Calculated properties

Task: estimate the r2SCAN result for the (Sc_Si–S_C) defect complex in 4H-SiC (remark: at or just beyond a band edge in HSE06).
Answer: (1+/1-) CTL above the VBM 2.78 eV

Q: What does r2SCAN+rVV10 with HSE06 band edges give for an O_i center in α-V2O5 (optimal growth conditions for forming the defect) (remark: further charges may be stable)?
A: The defect formation enthalpy with the Fermi energy at midgap is 1.85 eV.

Task: estimate the r2SCAN result for the (001) surface of Ti3VC3 (Cmcm) (ending in Ti3VC3 over Ti3VC3).
Answer: Δz of surface Ti (positive away from the slab center) -0.11 Å, Δz of surface V (positive away from the slab center) -0.09 Å and Δz of surface C (positive away from the slab center) 0.07 Å

Q: What does r2SCAN give for orthorhombic TlNiO3 (Pnma)?
A: The magnetization M is 0.20 μ_B/atom.